First-principles data

With HSE06, we obtain for the (F_i–F_O) defect complex in baddeleyite (ZrO2) (charge +1, spin 1/2, on the O site with 3 Zr at a mean 2.09 Å, about C1 symmetry, nucleus: Zr with 7 O at 2.06 to 2.27 Å, 2.16 Å from the atom with the most spin) a quadrupole coupling eQVzz/h of ⁹¹Zr of 18.1 MHz, a field-gradient asymmetry η of 0.50, a net spin on the atom (in its Voronoi cell) of -0.015 electrons, a net s spin on the atom (in its PAW sphere) of -0.002 electrons, a net p spin on the atom (in its PAW sphere) of -0.001 electrons and a net d spin on the atom (in its PAW sphere) of -0.012 electrons.